HfSiSe (space group P4/nmm) by r2SCAN+rVV10 → elongation of the equilibrium crystal shape 1, particle flatness (Wulff model) 4.21, fractional area of the dominant set of symmetry-equivalent faces on the Wulff polyhedron 67 %, area-weighted mean surface energy from the Wulff construction 0.78 J/m², formation energy at a particle size of 5 nm -0.974 eV/atom, sphericity of the Wulff shape 0.67
CsBa₃I₆ (cesium barium iodide) (space group No. 11) by r2SCAN+rVV10 → elongation of the equilibrium crystal shape 1.16, particle flatness (Wulff model) 1.11, fractional area of the dominant set of symmetry-equivalent faces on the Wulff polyhedron 16 %, area-weighted mean surface energy from the Wulff construction 0.25 J/m², formation energy at a particle size of 5 nm -1.802 eV/atom, sphericity of the Wulff shape 0.93
Y2CoIn (space group Cmcm) by r2SCAN → elongation of the equilibrium crystal shape 1.04, particle flatness (Wulff model) 1.07, fractional area of the dominant set of symmetry-equivalent faces on the Wulff polyhedron 27 %, area-weighted mean surface energy from the Wulff construction 1.16 J/m², formation energy at a particle size of 5 nm -0.141 eV/atom, sphericity of the Wulff shape 0.95
NaY₁₁C₆ (sodium yttrium carbide) (space group No. 156) by r2SCAN → elongation of the equilibrium crystal shape 1, fractional area of the dominant set of symmetry-equivalent faces on the Wulff polyhedron 56 %
Mg20Sb13 (space group P-1) by r2SCAN+rVV10 → elongation of the equilibrium crystal shape 1.01, particle flatness (Wulff model) 1.06, fractional area of the dominant set of symmetry-equivalent faces on the Wulff polyhedron 24 %, area-weighted mean surface energy from the Wulff construction 0.49 J/m², formation energy at a particle size of 5 nm -0.299 eV/atom, sphericity of the Wulff shape 0.88
Ti5CN3 (space group P1) by r2SCAN → elongation of the equilibrium crystal shape 1, particle flatness (Wulff model) 1.01, fractional area of the dominant set of symmetry-equivalent faces on the Wulff polyhedron 34 %, area-weighted mean surface energy from the Wulff construction 1.76 J/m², formation energy at a particle size of 5 nm -1.437 eV/atom, sphericity of the Wulff shape 0.81
L10 FePt by r2SCAN → elongation of the equilibrium crystal shape 1.02, particle flatness (Wulff model) 1, area-weighted mean surface energy from the Wulff construction 1.96 J/m², formation energy at a particle size of 5 nm -0.118 eV/atom, sphericity of the Wulff shape 0.92
Th3As4 (space group R-3m) by r2SCAN+rVV10 → elongation of the equilibrium crystal shape 1, particle flatness (Wulff model) 1.49, fractional area of the dominant set of symmetry-equivalent faces on the Wulff polyhedron 52 %, area-weighted mean surface energy from the Wulff construction 0.82 J/m², formation energy at a particle size of 5 nm -1.081 eV/atom, sphericity of the Wulff shape 0.88
Sr₃Ir₂O₇ (strontium iridium oxide) (space group No. 13) by r2SCAN → elongation of the equilibrium crystal shape 1.02, fractional area of the dominant set of symmetry-equivalent faces on the Wulff polyhedron 43 %, area-weighted mean surface energy from the Wulff construction 0.92 J/m²
Li₂Ti₄N₅ (lithium titanium nitride) (space group No. 164) by r2SCAN → elongation of the equilibrium crystal shape 1, particle flatness (Wulff model) 4.83, fractional area of the dominant set of symmetry-equivalent faces on the Wulff polyhedron 63 %, area-weighted mean surface energy from the Wulff construction 0.55 J/m², formation energy at a particle size of 5 nm -1.545 eV/atom, sphericity of the Wulff shape 0.61
Co-Ru compound Co₃Ru (space group No. 187) by r2SCAN → elongation of the equilibrium crystal shape 1.03, particle flatness (Wulff model) 1, fractional area of the dominant set of symmetry-equivalent faces on the Wulff polyhedron 35 %, area-weighted mean surface energy from the Wulff construction 2.35 J/m², formation energy at a particle size of 5 nm 0.365 eV/atom, sphericity of the Wulff shape 0.95
Ba₇Zn₂In₄Sn₆Br₂ (space group No. 160) by r2SCAN+rVV10 → elongation of the equilibrium crystal shape 1, particle flatness (Wulff model) 5.17, fractional area of the dominant set of symmetry-equivalent faces on the Wulff polyhedron 75 %, area-weighted mean surface energy from the Wulff construction 0.27 J/m², formation energy at a particle size of 5 nm -0.803 eV/atom
Hf₃AlN (hafnium aluminum nitride) (space group No. 63) by r2SCAN → elongation of the equilibrium crystal shape 1.02, particle flatness (Wulff model) 1.04, fractional area of the dominant set of symmetry-equivalent faces on the Wulff polyhedron 34 %, area-weighted mean surface energy from the Wulff construction 2.14 J/m², formation energy at a particle size of 5 nm -0.770 eV/atom, sphericity of the Wulff shape 0.95
Ta₂SbO₆F₃ (space group No. 165) by r2SCAN → elongation of the equilibrium crystal shape 1, particle flatness (Wulff model) 1.56, fractional area of the dominant set of symmetry-equivalent faces on the Wulff polyhedron 35 %, area-weighted mean surface energy from the Wulff construction 0.98 J/m², formation energy at a particle size of 5 nm -2.674 eV/atom, sphericity of the Wulff shape 0.90
KHf₁₂B₁₆Bi₇ (space group No. 6) by r2SCAN+rVV10 → elongation of the equilibrium crystal shape 1.01, particle flatness (Wulff model) 6.71, fractional area of the dominant set of symmetry-equivalent faces on the Wulff polyhedron 78 %, area-weighted mean surface energy from the Wulff construction 0.58 J/m², formation energy at a particle size of 5 nm -0.640 eV/atom, sphericity of the Wulff shape 0.53
InSe2 (space group C2/m) by r2SCAN+rVV10 → elongation of the equilibrium crystal shape 1.23, particle flatness (Wulff model) 2.68, fractional area of the dominant set of symmetry-equivalent faces on the Wulff polyhedron 57 %, area-weighted mean surface energy from the Wulff construction 0.27 J/m², formation energy at a particle size of 5 nm -0.441 eV/atom, sphericity of the Wulff shape 0.73
Sr3SiO (space group Pnma) by r2SCAN+rVV10 → elongation of the equilibrium crystal shape 1.01, particle flatness (Wulff model) 1.04, fractional area of the dominant set of symmetry-equivalent faces on the Wulff polyhedron 59 %, area-weighted mean surface energy from the Wulff construction 0.80 J/m², formation energy at a particle size of 5 nm -1.362 eV/atom, sphericity of the Wulff shape 0.91
Hf8Cd2Al2N5 (space group R3m) by r2SCAN → elongation of the equilibrium crystal shape 1, particle flatness (Wulff model) 1.7, fractional area of the dominant set of symmetry-equivalent faces on the Wulff polyhedron 45 %, area-weighted mean surface energy from the Wulff construction 1.36 J/m², formation energy at a particle size of 5 nm -1.059 eV/atom, sphericity of the Wulff shape 0.83
Zr3Ta6PbSnC7 (space group P3m1) by r2SCAN → elongation of the equilibrium crystal shape 1, particle flatness (Wulff model) 1.2, area-weighted mean surface energy from the Wulff construction 1.74 J/m², formation energy at a particle size of 5 nm -0.483 eV/atom, sphericity of the Wulff shape 0.87
Hg₄Zr₁₁N₁₀ (mercury zirconium nitride) (space group No. 164) by r2SCAN → elongation of the equilibrium crystal shape 1, particle flatness (Wulff model) 4.35, fractional area of the dominant set of symmetry-equivalent faces on the Wulff polyhedron 70 %, area-weighted mean surface energy from the Wulff construction 0.76 J/m², formation energy at a particle size of 5 nm -1.435 eV/atom, sphericity of the Wulff shape 0.63
Ba9In3O2 (space group P-3m1) by r2SCAN → elongation of the equilibrium crystal shape 1.17, particle flatness (Wulff model) 1, fractional area of the dominant set of symmetry-equivalent faces on the Wulff polyhedron 31 %, area-weighted mean surface energy from the Wulff construction 0.40 J/m², formation energy at a particle size of 5 nm -0.953 eV/atom, sphericity of the Wulff shape 0.96
Hf₃Si₄AsTe (space group No. 38) by r2SCAN → elongation of the equilibrium crystal shape 1, fractional area of the dominant set of symmetry-equivalent faces on the Wulff polyhedron 91 %
CsLi2TlTiO4 (space group P-1) by r2SCAN+rVV10 (remark: with most of the surface rearranged) → elongation of the equilibrium crystal shape 1.15, particle flatness (Wulff model) 1.68, fractional area of the dominant set of symmetry-equivalent faces on the Wulff polyhedron 38 %, area-weighted mean surface energy from the Wulff construction 0.37 J/m², formation energy at a particle size of 5 nm -2.184 eV/atom, sphericity of the Wulff shape 0.86
CsRh₄₈Te₈ (cesium rhodium telluride) (space group No. 99) by r2SCAN+rVV10 → elongation of the equilibrium crystal shape 1, particle flatness (Wulff model) 6.42, fractional area of the dominant set of symmetry-equivalent faces on the Wulff polyhedron 77 %, area-weighted mean surface energy from the Wulff construction 0.68 J/m², formation energy at a particle size of 5 nm 0.071 eV/atom, sphericity of the Wulff shape 0.55
Ti6BAs2 (space group P-62m) by r2SCAN → elongation of the equilibrium crystal shape 1.06, particle flatness (Wulff model) 1, fractional area of the dominant set of symmetry-equivalent faces on the Wulff polyhedron 41 %, area-weighted mean surface energy from the Wulff construction 2.17 J/m², formation energy at a particle size of 5 nm -0.636 eV/atom, sphericity of the Wulff shape 0.97
CsLi₂Sb (cesium lithium antimonide) (space group No. 59) by r2SCAN+rVV10 → elongation of the equilibrium crystal shape 1.01, particle flatness (Wulff model) 1.22, fractional area of the dominant set of symmetry-equivalent faces on the Wulff polyhedron 42 %, area-weighted mean surface energy from the Wulff construction 0.38 J/m², formation energy at a particle size of 5 nm -0.608 eV/atom, sphericity of the Wulff shape 0.93
Na-Y-Hg compound Na₂Y₂Hg₃ (space group No. 123) by r2SCAN+rVV10 → elongation of the equilibrium crystal shape 1, particle flatness (Wulff model) 3.03, fractional area of the dominant set of symmetry-equivalent faces on the Wulff polyhedron 59 %, area-weighted mean surface energy from the Wulff construction 0.50 J/m², formation energy at a particle size of 5 nm -0.273 eV/atom, sphericity of the Wulff shape 0.74
Na₃Ru₄O₁₂ (sodium ruthenium oxide) (space group No. 148) by r2SCAN (remark: with most of the surface rearranged) → elongation of the equilibrium crystal shape 1, particle flatness (Wulff model) 1.04, fractional area of the dominant set of symmetry-equivalent faces on the Wulff polyhedron 28 %, area-weighted mean surface energy from the Wulff construction 0.61 J/m², formation energy at a particle size of 5 nm -1.202 eV/atom, sphericity of the Wulff shape 0.95
LiCa₂CeSeS₃ (space group No. 38) by r2SCAN → elongation of the equilibrium crystal shape 1.03, sphericity of the Wulff shape 0.81
Ta₂Mo₂C₃ (tantalum molybdenum carbide) (space group No. 12) by r2SCAN → elongation of the equilibrium crystal shape 1.05, particle flatness (Wulff model) 1.06, fractional area of the dominant set of symmetry-equivalent faces on the Wulff polyhedron 66 %, area-weighted mean surface energy from the Wulff construction 1.96 J/m², formation energy at a particle size of 5 nm -0.198 eV/atom, sphericity of the Wulff shape 0.83
BaScO₃ (barium scandium oxide) (space group No. 221) by r2SCAN → elongation of the equilibrium crystal shape 1, particle flatness (Wulff model) 1, area-weighted mean surface energy from the Wulff construction 0.81 J/m², formation energy at a particle size of 5 nm -2.955 eV/atom, sphericity of the Wulff shape 0.96
La₉C₅₆ (lanthanum carbide) (space group No. 12) by r2SCAN+rVV10 → elongation of the equilibrium crystal shape 1.06, particle flatness (Wulff model) 2.68, fractional area of the dominant set of symmetry-equivalent faces on the Wulff polyhedron 34 %, area-weighted mean surface energy from the Wulff construction 1.52 J/m², formation energy at a particle size of 5 nm 0.012 eV/atom, sphericity of the Wulff shape 0.79